Computed values

Formula, Space group, Case, Theory, Remark, Result
gas-phase dissociative electron attachment e⁻ + ZrMe → Zr + CH3⁻, -, -, PBE0-D3(BJ)//ωB97X-D3(BJ), not checked against measurements; a ground state's spin is unsure; an atom's spin-orbit lowering may be too small, thermochemical reaction threshold ΔE(0 K) 2.82 eV
quartz (silicon(IV) oxide), #154, "chromium at the silicon position, total magnetic moment 2 μB for q = 0 and 3 μB for q = -1", DFT-HSE06, such energies were too low in their lab check, "Eem for electron capture at q = 0 (vertical, if radiative) 1.51 eV; vertical optical transition energy for electron ionization at q = -1 4.73 eV; Eem for hole capture at q = -1 (vertical, if radiative) 3.10 eV; vertical photoionisation energy for hole release from charge state 0 6.31 eV"
gas-phase reaction Al(iPr-amd)Cl2 → Al(CH3)Cl2 + CH3CH(CH3)NCNCH(CH3)CH3, -, "iPr-amd: N,N'-diisopropylacetamidinate", ωB97M-V//PBE0-D3(BJ), "this method missed its lab check on main-group barriers; the saddle lies below the separated products; a bond opens before this saddle, over an unknown barrier", enthalpy of activation at 298 K for a single step 255.9 kJ mol⁻¹
4H-carborundum, #186, "hydrogen-chlorine pair (H_i–Cl_C), 4H polytype, charge +1, spin 1/2, on the quasi-cubic site of C, about C1 symmetry, nucleus: Si with 4 C at 1.87 to 1.90 Å, 3.31 Å from the atom with the most spin", r²SCAN on HSE06 geometries, -, Voronoi spin population of the atom 0.019 electrons
Si(111) whose top-layer Si atoms each carry one F, -, "etch step (*Si)3SiF + HF(g) → (*Si)2SiF2 + *SiH (HF breaking the Si-Si back bond), lateral cell area of 1.15 nm²", HSE06-D3(BJ)//r²SCAN+rVV10, r2SCAN+rVV10 missed its lab check on barriers, barrier height measured from the adsorbed state 1.75 eV; apparent activation barrier relative to the separated reactants 1.67 eV; backward reaction barrier 1.98 eV; highest overall barrier between any state and a later state on the energy profile 1.75 eV
"aqueous conversion of [SnCl(OH)(H2O)2] (seesaw, singlet) to [SnCl(OH)(H2O)] (trigonal pyramidal, singlet)", -, equation balanced using liquid H2O, LC-ωPBE-D3(BJ)/SMD//B3LYP-D4 with no outer waters, not checked against measurements, ΔG° at 25 °C -8.2 kJ mol⁻¹
gaseous TeCl3, -, name: tellurium trichloride, ωB97M-V without VV10//ωB97X-D3(BJ), -, permanent dipole moment (PDM) 1.32 D
the aqueous cleavage of the Si-O bond of SiF3-OSiH3 (a cluster model of SiO2) by HF with H3O⁺, -, "3 further explicit waters, etchant at 1 mol/L, its parts already together, associative path", ωB97M-V/SMD//B3LYP-D4, this method missed its lab check, free energy of the product complex with respect to the isolated reactants at 25 °C 29.9 kJ mol⁻¹